DFT results

At the r²SCAN with independent particles and HSE06's gap, at long wavelengths level, chalcopyrite magnesium germanium diarsenide (gap: HSE06, wavelength: 589, thickness: 500) shows a static refractive index in the independent-particle approximation of 3.13 and a zero-frequency birefringence at the independent-particle level of 0.069.

At the r²SCAN+rVV10 level, InSbSe [P-3m1, trigonal] shows a mean atomic volume of 31.5 Å3/atom.

According to hybrid DFT (HSE06), Magnéli phase V5O9 [P-1] has a calculated smallest direct band-gap energy Eg,dir of 1.57 eV, a D_calc of 4.67 g/cc and an energy above the convex hull of competing phases of 12 meV/atom. In the lab, V5O9 (P-1) shows a band gap of 0.2 eV.

At the DFT (r2SCAN) level, a (10-11) slab of γ-pentaniobium trisilicide shows a surface energy of 2.35 J m⁻².

According to DFT (r2SCAN), a (131) slab of Zr3ON [C2/m, monoclinic] (remark: on (131), next to Zr) has a r²SCAN barrier height ΔE‡ for dissociating adsorbed H2 of 0.27 eV, an ETS for H2 dissociation in r2SCAN of -0.15 eV and a DFT-r2SCAN energy of side-by-side H2 dissociation products of -1.25 eV.

At the r²SCAN+rVV10 level, a (102) slab of Bi2InSr [P4/nmm, tetragonal] shows a work function Φ of 3.56 eV.

According to DFT (r2SCAN), SrLiBS3 [Pnma, orthorhombic] has a D_calc of 2.75 g/cc, an energy above the convex hull of competing phases of -4 meV/atom and an atomization energy per atom of 4.52 eV per atom.

According to PBE0, Sr3Ga2O6 [I4/mmm] has an E_f of -2.49 eV per atom.

At the DFT (r2SCAN) level, Zr4CoAg [P4/mcc] shows a D_calc of 7.40 g/cc, an energy above the convex hull of competing phases of 65 meV/atom, an atomization energy per atom of 5.15 eV per atom and a density of states at the Fermi energy of 1.00 per eV per atom.

According to r²SCANh, Al15MnCu8O32 [C2/m, monoclinic] has an E_f of -2.52 eV per atom.

At the DFT (r2SCAN) level, MoSn11Sr4O16 [P1, triclinic] shows a mean atomic volume of 18.6 Å3/atom.

At the hybrid DFT (HSE06) level, CdAg2SiTe2S2 [C2, monoclinic] shows a calculated bandgap of 1.59 eV.